Simulation summary

Within HSE06, P on O's site in MgO in Fm-3m (charge 0, spin 1/2, about D3d symmetry) is found to have a net spin on all the Mg atoms of 0.16 electrons, a net spin on all the O atoms of 0.25 electrons and a net spin on all the P atoms of 0.59 electrons.
The (Mg_Si–N_O) defect complex in quartz (SiO2) in P3221 (charge 0, spin 1/2, about C1 symmetry) was studied in HSE06, where its net spin on all the Mg atoms equals 0.00 electrons, its net spin on all the N atoms equals 0.72 electrons, its net spin on all the O atoms equals 0.26 electrons and its net spin on all the Si atoms equals 0.02 electrons.
Within HSE06, Mg on Zn's site next to a vacancy of Zn in wurtzite ZnO in P63mc (charge -1, spin 1/2, about Cs symmetry) is found to have a net spin on all the Mg atoms of 0.00 electrons, a net spin on all the O atoms of 0.98 electrons and a net spin on all the Zn atoms of 0.02 electrons.
Mg on Sn's site in rutile SnO2 in P42/mnm (charge 0, spin 1, about C2v symmetry) was studied in HSE06, where its net spin on all the Mg atoms equals -0.01 electrons, its net spin on all the O atoms equals 2.04 electrons and its net spin on all the Sn atoms equals -0.03 electrons.